First-principles data

amorphous In-Ga oxide (In:Ga = 1:2), O atom (bonded to 3 Ga; 2.18 Å from the defect) at an O vacancy holding two H (charge +2; as one H on metal and a hydroxyl; the missing O was bonded to 3 Ga; nearest metals Ga at 1.8 Å, Ga at 2.3 Å, Ga at 2.7 Å, Ga at 3.0 Å and Ga at 3.0 Å) by LAK on r²SCAN geometries (remark: such values missed their lab check; a learned potential made the glass) => ¹⁷O NMR quadrupolar coupling parameter C_Q 3.94 MHz
α-Al<sub>2</sub>O<sub>3</sub>, W substitutional on Al, net spin moment: 0 μB for charge -3, 1 μB for charge -4 by HSE06 (remark: one charge is never the lowest (negative U); an unsure charge correction; a lower state was found; from an extrapolated curve; such values missed their lab check) => E<sub>rel</sub> (q = -4, from the q = -3 geometry) 3.25 eV
VSi<sub>2</sub> in P6<sub>2</sub>22, random vacancies on the Si sublattice, defect concentration 9% on the Si sublattice, 5.8 per 100 sites overall, FM starting configuration by PBEsol => density of states at the Fermi level 0.52 states/(eV atom)
tetragonal SrTiO<sub>3</sub> in I4/mcm, Cr substitutional on Ti, charge -1, spin 3/2, about C1 symmetry, nucleus: Ti with 6 O at 1.91 to 2.02 Å, 3.88 Å from the atom with the most spin, mean of 3 alike by r²SCAN on HSE06 geometries (remark: not checked against measurements; some of the distortion may be the host's own; its structure isn't quite that of the measured centre) => e²qQ/h of ⁴⁷Ti -6.33 MHz
amorphous phase of TiSi<sub>2</sub>O<sub>6</sub>, one H2O molecule, at one cell's bottleneck, in a ring of 4 Ti, 6 Si and 10 O atoms, centred 2.05 Å from the nearest atom of the undisturbed glass, closest contact H to O 1.82 Å, at the transition state by r²SCAN+rVV10 (remark: a learned potential made the glass; a lower path may be missing) => harmonic wavenumber ν̃ of the 7th highest guest mode in a rigid glass matrix 290 cm⁻¹, harmonic wavenumber ν̃ of the 8th highest guest mode in a rigid glass matrix 230 cm⁻¹
SiO2 on 4H-SiC(11-20), O atom (bonded to 2 Si at 1.64 to 1.65 Å with an angle of 144°; 2.4 Å from the defect's centre; 3.9 Å into the amorphous SiO2 from the interface) at an O vacancy (charge 0; 3.9 Å into the amorphous SiO2 from the interface) in a stack by HSE06 ΔSCF (remark: atoms' shifts narrowly missed their lab check; one small model of the interface) => change in the same atom's O 1s binding energy on introducing the defect -0.28 eV
ZrSiO<sub>4</sub> in I4<sub>1</sub>/amd, Ge substitutional on Zr by r2SCAN => QTAIM charge of the Ge atom with the defect in the +2 charge state 2.58 e, QTAIM charge of the Ge atom with the defect in the 0 charge state 2.54 e, QTAIM charge of the Ge atom with the defect in the -2 charge state 1.49 e
surface obtained by adding 0.8 HF units per nm² to clean Ge(100) with p(2×2) dimer buckling, recoil ejection of H from the surface, H atom 0.14 Å below the topmost atom, with 1 H-Ge bond to the surface, recoil along the outward surface normal, 1.28 nm² cell, 0 K by r2SCAN (remark: Bader's method divides the host's own bonds unreliably) => average Bader charge on the bonded Ge neighbours prior to recoil 0.27 e
SiH(NMe2)3 adsorbed on bare GaN(10-10), adsorbed as the whole molecule, 1.01 per square nanometre by rev-vdW-DF2//r²SCAN+rVV10 (remark: not checked against measurements; at best metastable, as a reacted form is lower in r2SCAN+rVV10) => binding energy to the surface (negative if bound) -1.84 eV
RhCl(PF₃)₂ on O/Rh(111) at an O precoverage of 5.1 atoms/nm², 1.57 nm² cell by r²SCAN+rVV10//rev-vdW-DF2 (remark: the same calculation in rev-vdW-DF2 missed its lab check on clean surfaces; it may split as it lands; the slab's lower magnetic state isn't used) => weakening of adsorption relative to the clean surface (positive if weaker) 0.77 eV
hydroxyl-covered anatase TiO<sub>2</sub>(001) with a terminal OH density of 4.7 × 10¹⁴ cm⁻², Si atom (in Cl5Si2; bonded to 3 Cl and Si) of the adsorbed product of the step O-H* + Si2Cl6 → O-Si(SiCl3)Cl2* + HCl (SiCl3 = trichlorosilyl), adsorbate coverage of 0.78 per nm² by r²SCAN+rVV10 (remark: the real surface's full reconstruction is left out; the product may have lower forms) => length of the Si–Cl bond 2.04 Å, bond length d(Si-Si) 2.35 Å, vertical offset Δz from the highest non-H atom of the pre-adsorption surface 2.2 Å
HfO<sub>2</sub>:Gd (Pca2₁, 6.25% cation-site substitution, 1.56% of O sites vacant for charge balance), biaxially strained (-2%) (001) film, single Hf<sub>30</sub>Gd<sub>2</sub>O<sub>63</sub> SQS, coherent polarization reversal, O-crossing path through Pbcm (cation planes traversed) by r2SCAN (remark: the same calculation in r2SCAN+rVV10 missed its lab check; real films switch at far lower fields) => intrinsic coercive field for forward switching, from the steepest slope of the energy path 21.8 MV/cm, E<sub>c</sub>,int from the path's maximum slope, backward direction 20.8 MV/cm
zinc blende Si<sub>0.5</sub>Ge<sub>0.5</sub>, Ga–P complex (Ga<sub>Si</sub>–P<sub>Ge</sub>), an ordered alloy, charge 0, C3v symmetry, local vibrational mode: the 3rd highest of 4, mostly of atoms other than the defect's P, 2-fold degenerate, in a phonon gap by RPBE at r²SCAN's lattice (remark: its lab check passed, but had no case like this) => harmonic mode frequency ω (64-site supercell, Brillouin zone sampled at one point) 269 cm⁻¹
hexagonal La2O3 in P-3m1, Hf on La's site next to Hf on La's site, charge +1, spin 1/2, about C1 symmetry, nucleus: O with 1 Hf at 2.05 Å and 3 La at 2.39 to 2.46 Å, 2.05 Å from the atom with the most spin, mean of 2 alike by r²SCAN on HSE06 geometries (remark: this charge is never the stable one) => atomic spin population (Voronoi partitioning) 0.064 electrons
SiC in P6<sub>3</sub>mc, wurtzite phase, under uniaxial tensile stress in the [0001] direction by RPBE (remark: not checked against measurements) => nominal tensile strain at the stress maximum 15 %
magnesium interstitial in amorphous SiOCN with 11% hydrogen, charge state 0, ground-state site in each structural model, averaged over models by HSE06 on r²SCAN geometries (remark: not checked against measurements; the glass is a bond-switching model; the glass settled further in some cells) => solution energy relative to an isolated Mg atom -1.53 eV
a bilayer of GaSe-type Ga2SSe (S-Ga-Ga-Se from the bottom) on GaSe in AbbA CaaC stacking, sites lettered from the bottom, anions in capitals, strained to a common lattice by r²SCAN+rVV10 (remark: not checked against measurements) => E<sub>rel</sub> (reference: AbbA BccB stacking) 1.57 meV per unit cell, vertical separation between the closest atomic planes of neighboring layers 3.242 Å, ΔV (top vacuum − bottom vacuum) 214.5 mV, interlayer C-mode frequency (rigid-layer approximation) 13.8 cm⁻¹, LB mode frequency (rigid-layer approximation) 25.9 cm⁻¹, electron transfer from the bottom layer to the top layer -0.11 ×10¹² cm⁻²
amorphous phase of In-Ga-Zn-O with 2:3:1 cation stoichiometry, Ga atom (bonded to 5 O; 3.68 Å from the defect) at an O vacancy holding one H (charge -1; as H on metal; the missing O was bonded to 2 In, 1 Ga and 1 Zn; nearest metals In at 2.1 Å, Zn at 2.1 Å, Ga at 2.3 Å, In at 2.9 Å and Ga at 3.4 Å) by r2SCAN (remark: not checked against measurements; a learned potential made the glass; it may ionize in a larger cell; metals trap two of the electrons, and in HSE06 such forms are almost never as stable as charge +1; without the cell's charged background, about 0.2 eV higher per unit of positive charge; with the core hole its sign may differ) => Ga 1s XPS binding energy shift (initial-state approximation) referenced to the mean of all Ga sites in the defect-free film -0.64 eV, initial-state contribution to the Ga 1s binding energy shift, referenced to the same atom with no defect present -0.02 eV
wurtzite AlN, Hf–Hf complex (Hf<sub>Al</sub>–Hf<sub>Al</sub>), charge 0, spin 1, about Cs symmetry, nucleus: Al with 4 N at 1.85 to 1.90 Å, 3.03 Å from the atom with the most spin by DD-PBE0 on HSE06 geometries (remark: the ground state is unsure) => quadrupole coupling constant C<sub>Q</sub>(²⁷Al) -3.45 MHz, atomic spin population (Voronoi partitioning) 0.042 electrons
reaction of OH⁻ with SiF<sub>3</sub>-C<sub>2</sub>H<sub>5</sub> in water that breaks the Si-C bond (cluster model of an as-made or post-plasma low-k film), 3 extra explicit H2O, [etchant] = 1 M, associative pathway by ωB97M-V/SMD//B3LYP-D4 (remark: this method missed its lab check) => ΔG of the reactant complex vs. separated reactants (25 °C) 33.8 kJ mol⁻¹, G<sub>rel</sub> of the Si–O bond-forming, H-transfer transition state TS1 (25 °C, zero at separated reactants) 35.7 kJ mol⁻¹, relative Gibbs energy of the intermediate adduct (25 °C, separated reactants taken as zero) -46.0 kJ mol⁻¹, Gibbs energy of the second transition state relative to the separated reactants, Si–O forms, Si–C breaks and H transfer, 25 °C 95.1 kJ mol⁻¹, Gibbs energy ΔG of the post-reactive complex relative to the reactants at infinite separation (25 °C) -153.1 kJ mol⁻¹
*SiClN(C(CH<sub>3</sub>)(NCH<sub>3</sub>))(CH<sub>3</sub>) → *Me-amd + *SiCl on CoSi<sub>2</sub>(110) (Co/Si-term.), Me-amd: N,N'-dimethylacetamidinate by rev-vdW-DF2 (remark: this method missed its lab check) => activation energy from the adsorbed reactant 0.36 eV
amorphous phase of In-Ga-Zn-O with 1:3:6 cation stoichiometry, O atom (bonded to 4 Zn; 3.22 Å from the defect) at interstitial H (charge -1; as a hydroxyl; nearest metals Zn at 2.4 Å, Ga at 2.4 Å, Zn at 2.5 Å, Zn at 2.6 Å and Ga at 2.6 Å) by r2SCAN (remark: not checked against measurements; a learned potential made the glass; metals trap two of the electrons, and in HSE06 such forms are almost never as stable as charge +1; includes a lasting rearrangement of the glass; without the cell's charged background, about 0.2 eV higher per unit of positive charge; with the core hole its sign may differ) => O 1s XPS binding energy shift (initial-state approximation) referenced to the mean of all O sites in the defect-free film -0.21 eV, initial-state contribution to the O 1s binding energy shift, referenced to the same atom with no defect present -0.67 eV
reaction Al(acac)Cl2* → AlCl2* + acac* on Al/Cu-terminated θ-CuAl2(101), acac: acetylacetonate by harmonic transition-state theory on optB88-vdW//rev-vdW-DF2 (remark: the same calculation in rev-vdW-DF2 missed its lab check on barriers; DFT didn't follow the whole path) => log10 k<sub>f</sub>(200 °C) in s⁻¹ 10.3, log10 k<sub>f</sub>(300 °C) in s⁻¹ 11.1, log10 k<sub>f</sub>(400 °C) in s⁻¹ 11.7, log10 of the reverse rate constant in s⁻¹ at 300 °C, per site at unit coverages 12.5, log10 of the reactive sticking coefficient at 300 °C 0.0
amorphous indium gallium oxide with an atomic In:Ga ratio of 2:1, In atom (bonded to 5 O; to 6 O without the defect; 2.47 Å from the defect) at an O vacancy (charge +2; the missing O was bonded to 4 In; nearest metals In at 2.3 Å, In at 2.3 Å, In at 2.5 Å, In at 2.7 Å and Ga at 3.8 Å) by r2SCAN (remark: such values missed their lab check, which had only other elements; a learned potential made the glass) => ¹¹⁵In quadrupolar coupling constant C_Q 223 MHz, asymmetry parameter of the nuclear quadrupole interaction 0.41